DFT results

r²SCAN on r²SCAN+rVV10 geometries run on Ta(110) (clean surface), surface Ta atom (bonded to 10 Ta, and to B of the adsorbate; level with the adsorbate-free surface's top heavy atom; Ta-Ta 2.73 to 3.39 Å, Ta-adsorbate B 2.26 Å) beside reacted BCl3 (split into BCl (on Ta) and 2 × Cl (on Ta)), 0.81 nm⁻² coverage (remark: other products may be lower) finished: ground-state Bader charge of Ta = 0.10 e, Q_Bader of Ta (final state, incl. core-hole charge) = -0.63 e
RPBE//rev-vdW-DF2 run on the reaction Si3H8* → SiH3SiHSiH3* + H* on Si-terminated CoSi2(111) precovered with 2.7 Me-amd per nm², 1.49 nm² cell, Me-amd: N,N'-dimethylacetamidinate (remark: the layer has a lower arrangement that the search missed; the surface itself rearranges; the layer rearranges into a higher form than its reference, and a lower one may exist; the reactant is unbound in this method, so this means little) finished: activation barrier relative to the adsorbed reactant = 1.13 eV
rev-vdW-DF2 run on α-quartz SiO₂(0001) slab with a geminal hydroxyl coverage of 9.7 OH/nm², ordered monolayer of the silanetriol C11H27NO3Si (O-H* + R-Si(OH)3 → O-Si(OH)2R* + H2O, R = 11-aminoundecyl) (remark: not checked against measurements; the silanes aren't cross-linked; a small difference, which magnifies errors; at one density or more, includes a rearrangement of the surface) finished: reaction energy per additional molecule as coverage goes from 3.25 to 4.87 nm⁻² (negative if favourable) = -1.3 eV
LDA run on HfO₂:La (Pca2₁, La on 12.5% of cation sites, 3.12% of O sites vacant for charge balance), dopants filling adjacent (010) cation planes in turn, zero stress, Hf₂₈La₄O₆₂ supercell, single domain, axis 1 ∥ long axis, axis 3 ∥ P (fluorite reference) (remark: not checked against measurements) finished: C44 = 80 GPa, C55 = 72 GPa, C66 = 96 GPa
r2SCAN run on gallium zinc oxide (amorphous, 2 Ga per 1 Zn), Ga atom (bonded to 4 O; 3.25 Å from the defect) (the lower in shift of 2 such) at an O vacancy holding two H (charge 0; as two H on metals; the missing O was bonded to 2 Ga and 1 Zn; nearest metals Ga at 2.0 Å, Zn at 2.0 Å, Ga at 2.3 Å, Ga at 3.2 Å and Ga at 3.2 Å) (remark: not checked against measurements; a learned potential made the glass; with the core hole its sign may differ) finished: initial-state Ga 1s core-level binding energy shift relative to the Ga average in the defect-free film = -0.20 eV, Ga 1s binding energy shift in the initial-state approximation, relative to the same atom without the defect = 0.11 eV
RPBE ΔSCF on r²SCAN+rVV10 geometries run on (2×2)-O_hcp/Ru(0001) at θ_O = 0.25, surface O atom (bonded to 3 Ru, and to Hf of the adsorbate; 0.1 Å above the adsorbate-free surface's top heavy atom) beside intact adsorbed Hf(NEtMe)4, 0.57 nm⁻² coverage (remark: its lab check passed, but had no case like this) finished: O 1s core-level binding energy (CLBE, Fermi-level reference, aligned to one measured peak) = 530.81 eV
ωB97M-V/SMD//B3LYP-D4 run on TS2 of HF-mediated Ge-N bond scission in aqueous solution for the GeF₃-NHGe(OH)₃ cluster (oxidised Ge nitride surface model), 3 further explicit waters, etchant at 1 mol/L, associative path; at this point: H transfer finished: WBI of the Ge–N bond to the leaving group = 0.70, IAO atomic charge at the Ge centre = 1.87 e, q_IAO(leaving N) = -0.99 e
LAK on r²SCAN geometries run on indium gallium oxide (amorphous, 2 In per 1 Ga), In atom (bonded to 5 O at 2.07 to 2.22 Å), sample 3, generated by quenching, no defect introduced (remark: such values missed their lab check, which had only other elements; a learned potential made the glass) finished: C_Q(¹¹⁵In) = -160 MHz
HSE06 on r²SCAN geometries run on amorphous InGaZnO₄ (a-InGaZnO₄), O atom (bonded to 3 Ga; 3.62 Å from the defect) at an O vacancy holding one H (charge -1; as H on metal; the missing O was bonded to 1 In and 2 Ga; nearest metals Ga at 1.7 Å, Ga at 1.8 Å, In at 2.4 Å, Zn at 2.8 Å and Zn at 3.2 Å) (remark: such values missed their lab check; a learned potential made the glass; metals trap two of the electrons, and in HSE06 such forms are almost never as stable as charge +1) finished: ¹⁷O quadrupole coupling constant (C_Q) = 5.27 MHz
PW6B95-D3(BJ)//ωB97X-D3(BJ) run on gas-phase oxygen transfer NbHCp2 + N2O → NbH(O)Cp2 + N2 (remark: the same calculation in ωB97M-V missed its lab check on activation energies; a far lower saddle may exist) finished: activation enthalpy at 298 K relative to the separated reactants on the triplet surface = -32.4 kJ/mol
PBE0-D3(BJ)//ωB97X-D3(BJ) run on the gas-phase dissociation Ni(OH)(dmamp) → Ni(dmamp) + OH, dmamp: 1-dimethylamino-2-methyl-2-propoxo (remark: not checked against measurements) finished: BDE(0 K) = 4.14 eV
HSE06 run on m-hafnium dioxide, (Si_Hf + Si_Hf) complex, spin-polarized, total moment 0 μB at charge state -2 and 1 μB at charge state -3, not the lowest-energy structure but a metastable one at charge state -2 (remark: one charge is never the lowest (negative U); the pair isn't bound at some charges) finished: configuration coordinate displacement ΔQ for the -2/-3 transition = 5.79 amu^½ Å, max. atomic displacement, -2/-3 = 0.60 Å
r2SCAN run on amorphous In-Ga-Zn oxide (In:Ga:Zn = 1:3:6), O atom (bonded to 1 In, 1 Ga and 2 Zn; to 1 Ga and 2 Zn without the defect; 3.28 Å from the defect) at an O vacancy with one H 2.5 Å away (charge -1; as H on metal; the missing O was bonded to 1 Ga and 2 Zn; the metals nearest to the vacant site are Zn at 1.3 Å, Ga at 1.7 Å, Ga at 2.8 Å, Zn at 2.9 Å and Zn at 3.4 Å) (remark: such values missed their lab check; a learned potential made the glass; metals trap two of the electrons, and in HSE06 such forms are almost never as stable as charge +1) finished: ¹⁷O quadrupole coupling constant (C_Q) = 1.97 MHz, asymmetry ηQ of the quadrupole coupling tensor = 0.81
r²SCAN+rVV10//rev-vdW-DF2 run on the reaction Rh(Cp)* → Rh(cyclo[CCHCHCHCH])* + H* on Al/Rh-terminated RhAl(110) precovered with 3.0 Cl per nm², 1.01 nm² cell (remark: the same calculation in rev-vdW-DF2 missed its lab check on clean surfaces' barriers) finished: activation barrier relative to the adsorbed reactant = 1.33 eV, Ea of the reverse step, with the products adsorbed apart as the reference = 1.12 eV
optB86b-vdW on r²SCAN geometries run on titanium disilicide (TiSi₂) (space group #70), Ca_Si, chemical potentials bounded by the elemental phases or spontaneous vacancy formation, competing compounds not considered (remark: not checked against measurements) finished: solution energy of Ca under Ti-rich conditions, relative to bulk Ca = 1.92 eV, solution energy of Ca under Si-rich conditions, relative to bulk Ca = 2.75 eV
ωB97M-V//r²SCAN+rVV10 run on non-crystalline ZrF₄, reaction Zr* + 4 F* + 2 Si(CH3)3(OCH3)(g) → Zr vacancy + ZrF2(OCH3)2(g) + 2 SiF(CH3)3(g) at a top Zr atom (originally bonded to 6 F), 1.39 nm² surface cell (remark: r2SCAN+rVV10 missed its lab check on which materials etch; one site of one small amorphous model) finished: overall ΔE per removed atom = 2.73 eV